* AuMnSb (I-4m2): PBE (remark: doubtful: it includes the strain energy of another functional's geometry) formation energy 0.04 eV/atom
* SnHfO4 (Cmmm): HSE06 calculated band gap 3.78 eV
* ordered Mg0.25Zn0.75O (P3m1), (0001) plane strained biaxially by +1%: PBEsol volume 11.9 Å³/atom
* ordered Cd0.5Zn0.5Ge2O5 (Amm2), (001) in-plane biaxial strain of -2.4%, no out-of-plane cell relaxation: HSE06 calculated smallest direct gap 3.471 eV